Calculations on NaAgC2 in P4/mmm with DFT-r2SCAN yield an electron effective mass m* of 0.36 m0. With r2SCAN+D3(BJ)-ATM, we obtain for rhombohedral magnesium scandium zirconium oxide MgSc2ZrO6 in R3 an electron effective mass m* of 2.10 m0. With SOGGA11, we obtain for rhombohedral scandium zinc oxide Sc2ZnO4 in R3m an electron effective mass m* of 0.50 m0. With DFT-r2SCAN, we obtain for rhombohedral Cd2S5Te2Zn5 in R3m an electron effective mass m* of 0.16 m0. Calculations on rhombohedral barium strontium tungsten oxide Ba2SrW2O9 in R-3m with DFT-PBEsol yield an electron effective mass m* of 0.88 m0. Calculations on trigonal indium gold zirconium chloride InAuZrCl6 in P3m1 with DFT-PBEsol yield an electron effective mass m* of 0.64 m0. Calculations on rhombohedral cadmium indium oxide Cd3In2O6 in R3m with DFT-r2SCAN yield an electron effective mass m* of 0.12 m0. Calculations on monoclinic Au3Br3Cs3KRb2 in Cm with DFT-PBEsol yield an electron effective mass m* of 0.39 m0.